Simulation summary

An In atom (with a share of the trapped electrons; neighbours O at 2.12, 2.15, 2.19 and 2.23 Å; nearest metal In at 2.91 Å; 5.06 Å from the defect) at an O vacancy holding one H (charge -1; as H on metal; the missing O was bonded to 3 In and 1 Ga; nearest metals In at 1.9 Å, In at 2.0 Å, Ga at 2.1 Å, In at 2.7 Å and Ga at 3.7 Å) in amorphous oxide of In and Ga in the atomic ratio 3:1 was studied in DFT (r2SCAN) (remark: such values missed their lab check, which had only other elements; a learned potential made the glass; it may ionize in a larger cell; metals trap two of the electrons, and in HSE06 such forms are almost never as stable as charge +1), where its indium-115 quadrupolar coupling C_Q equals 261 MHz and its EFG tensor asymmetry equals 0.45.

Within HSE06 on r2SCAN geometries, an In atom (bonded to 6 O; 3.16 Å from the defect) at interstitial H (charge -1; as H on metal; nearest metals In at 1.8 Å, In at 2.3 Å, Ga at 2.5 Å, In at 3.2 Å and Ga at 3.5 Å) in amorphous oxide of In and Ga in the atomic ratio 2:1 (remark: such values missed their lab check, which had only other elements; a learned potential made the glass; usually not the lowest form at this charge) is found to have an indium-115 quadrupolar coupling C_Q of 227 MHz.

An In atom (neighbours O at 2.05, 2.11, 2.12, 2.22 and 2.41 Å; nearest metal Zn at 3.01 Å; 2.38 Å from the defect) at interstitial H (charge +1; as a hydroxyl; nearest metals In at 2.4 Å, Zn at 2.4 Å, In at 2.7 Å, Zn at 2.7 Å and In at 2.7 Å) in amorphous oxide of In and Zn in the atomic ratio 1:1 was studied in HSE06 on r2SCAN geometries (remark: such values missed their lab check, which had only other elements; a learned potential made the glass), where its indium-115 quadrupolar coupling C_Q equals -282 MHz and its EFG tensor asymmetry equals 0.74.

Within DFT (r2SCAN), an In atom (bonded to 5 O at 2.11 to 2.21 Å) in amorphous oxide of In and Zn in the atomic ratio 5:1 (defect-free quenched configuration #7) (remark: such values missed their lab check, which had only other elements; a learned potential made the glass) is found to have an indium-115 quadrupolar coupling C_Q of -129 MHz and an EFG tensor asymmetry of 0.77.

An In atom (bonded to 5 O; 3.57 Å from the defect) at an O vacancy holding two H (charge +2; as one H on metal and a hydroxyl; the missing O was bonded to 2 In and 2 Ga; nearest metals Ga at 1.9 Å, Ga at 2.4 Å, In at 2.5 Å, In at 3.0 Å and In at 3.4 Å) in amorphous In-Ga-Zn oxide (In:Ga:Zn = 2:3:1) was studied in DFT (r2SCAN) (remark: such values missed their lab check, which had only other elements; a learned potential made the glass), where its indium-115 quadrupolar coupling C_Q equals -201 MHz and its EFG tensor asymmetry equals 0.73.

Within HSE06 on r2SCAN geometries, an In atom (bonded to 5 O; 3.73 Å from the defect) at interstitial H (charge +1; as a hydroxyl; nearest metals In at 2.5 Å, In at 2.6 Å, In at 2.6 Å, In at 2.7 Å and In at 3.2 Å) in amorphous InGaZnO_x (In/Ga/Zn molar ratio 10/1/1) (remark: such values missed their lab check, which had only other elements; a learned potential made the glass) is found to have an indium-115 quadrupolar coupling C_Q of 250 MHz.

Within HSE06 on r2SCAN geometries, an In atom (bonded to 5 O at 2.04 to 2.19 Å) in amorphous oxide of In and Zn in the atomic ratio 2:1 (defect-free quenched configuration #3) (remark: such values missed their lab check, which had only other elements; a learned potential made the glass) is found to have an indium-115 quadrupolar coupling C_Q of 342 MHz.

An In atom (bonded to 5 O at 2.06 to 2.34 Å) in amorphous In-Ga oxide (In:Ga = 1:2) (defect-free, quenched sample 5) was studied in DFT (r2SCAN) (remark: such values missed their lab check, which had only other elements; a learned potential made the glass), where its indium-115 quadrupolar coupling C_Q equals -159 MHz and its EFG tensor asymmetry equals 0.35.

An In atom (bonded to 5 O; 3.99 Å from the defect) at an O vacancy (charge 0; the missing O was bonded to 3 In and 1 Ga; nearest metals In at 1.9 Å, In at 2.1 Å, In at 2.4 Å, Ga at 2.4 Å and Ga at 3.7 Å) in amorphous InGaZnO_x (In/Ga/Zn molar ratio 3/2/1) was studied in LAK on r2SCAN geometries (remark: such values missed their lab check, which had only other elements; a learned potential made the glass; it may ionize in a larger cell), where its indium-115 quadrupolar coupling C_Q equals 70 MHz.

Within LAK on r2SCAN geometries, an In atom (bonded to 5 O; 3.58 Å from the defect) at interstitial H (charge -1; as a hydroxyl; nearest metals In at 2.6 Å, Zn at 2.8 Å, In at 2.8 Å, In at 2.9 Å and In at 3.0 Å) in amorphous InGaZnO_x (In/Ga/Zn molar ratio 3/1/1) (remark: such values missed their lab check, which had only other elements; a learned potential made the glass; it may ionize in a larger cell; metals trap two of the electrons, and in HSE06 such forms are almost never as stable as charge +1; includes a lasting rearrangement of the glass) is found to have an indium-115 quadrupolar coupling C_Q of 225 MHz.

Within HSE06 on r2SCAN geometries, an In atom (bonded to 6 O; 3.30 Å from the defect) at interstitial H (charge -1; as H on metal; nearest metals Zn at 1.6 Å, Zn at 1.7 Å, Zn at 3.2 Å, Zn at 3.2 Å and Zn at 3.2 Å) in amorphous oxide of In and Zn in the atomic ratio 1:2 (remark: such values missed their lab check, which had only other elements; a learned potential made the glass; usually not the lowest form at this charge) is found to have an indium-115 quadrupolar coupling C_Q of 129 MHz.

An In atom (bonded to 5 O and 1 H; to 5 O without the defect; 2.01 Å from the defect) at interstitial H (charge -1; as H on metal; nearest metals Zn at 1.6 Å, Zn at 1.9 Å, In at 2.0 Å, Zn at 2.2 Å and In at 3.4 Å) in amorphous InGaZnO_x (In/Ga/Zn molar ratio 5/1/6) was studied in DFT (r2SCAN) (remark: such values missed their lab check, which had only other elements; a learned potential made the glass; usually not the lowest form at this charge), where its indium-115 quadrupolar coupling C_Q equals 173 MHz and its EFG tensor asymmetry equals 0.53.

An In atom (bonded to 4 O and 1 H; to 5 O without the defect; 2.12 Å from the defect) at an O vacancy holding one H (charge +1; as H on metal; the missing O was bonded to 2 In and 1 Ga; nearest metals Ga at 1.7 Å, In at 2.2 Å, In at 2.3 Å, Ga at 3.0 Å and Zn at 3.1 Å) in amorphous InGaZnO4 with a low mass density of 4.75 g cm⁻³ was studied in DFT (r2SCAN) (remark: such values missed their lab check, which had only other elements; a learned potential made the glass), where its indium-115 quadrupolar coupling C_Q equals 235 MHz and its EFG tensor asymmetry equals 0.69.

Within DFT (r2SCAN), an In atom (bonded to 5 O and 1 H; to 6 O without the defect; 2.00 Å from the defect) at an O vacancy holding one H (charge -1; as H on metal; the missing O was bonded to 2 In and 2 Zn; nearest metals In at 2.2 Å, In at 2.3 Å, Zn at 2.4 Å, Ga at 2.9 Å and Zn at 3.0 Å) in amorphous InGaZnO_x (In/Ga/Zn molar ratio 2/1/3) (remark: such values missed their lab check, which had only other elements; a learned potential made the glass; it may ionize in a larger cell; metals trap two of the electrons, and in HSE06 such forms are almost never as stable as charge +1) is found to have an indium-115 quadrupolar coupling C_Q of -168 MHz and an EFG tensor asymmetry of 0.49.